We ran B3LYP-D4/C-PCM with 12 explicit outer waters on aqueous [Pd(C2H3N3)(H2O)3]²⁺ (square planar, singlet, ligand bound by 1 ring N, protonated at ring N; ligand, in any protonation state: 1,2,4-triazole) and found that its Pd–N(ligand ring) bond length (mean) is 1.991 angstrom, its Pd–water bond distance (avg.) is 2.042 angstrom, its number of H-bonds donated by the solute to the outer waters is 6 and its number of H-bonds accepted from outer-shell waters is 2. When the [Pd(C$_3$H$_4$N$_2$)(H$_2$O)$_3$]²⁺ complex in water (square planar, singlet, ligand bound by 1 ring N, protonated at ring N; ligand, in any protonation state: imidazole) is calculated with B3LYP-D4/C-PCM with 12 explicit outer waters (remark: a structure keeps a stray imaginary mode), the Pd–N(ligand ring) bond length (mean) is 1.989 angstrom, the Pd–water bond distance (avg.) is 2.048 angstrom, the number of H-bonds donated by the solute to the outer waters is 7 and the number of H-bonds accepted from outer-shell waters is 1.